Calculated properties

compound & case & theory & remark & smallest-magnitude principal value of the ¹⁷O hyperfine tensor [MHz] & principal component of A(¹⁷O) with the second-largest magnitude [MHz] & ¹⁷O A-tensor eigenvalue of largest magnitude [MHz] & core spin-polarisation contribution to A$_{iso}$(¹⁷O) [MHz] \\
\hline
low quartz (silicon dioxide) & substitutional Sn on the Si site adjacent to the O vacancy, charge -1, spin 1/2, about C1 symmetry, nucleus: O with 2 Si at 1.61 to 1.64 Å, 3.66 Å from the atom with the most spin & HSE06 & - & -22.6 & -23.1 & -32.6 & 1.83 \\
baddeleyite-type hafnia & substitutional Li on the Hf site, charge -2, spin 1/2, about C1 symmetry, nucleus: O with 1 Li at 1.93 Å and 2 Hf at 1.95 to 2.02 Å, 2.81 Å from the atom with the most spin & HSE06 & this charge is never the stable one & -1.87 & -1.90 & -11.1 & 2.29 \\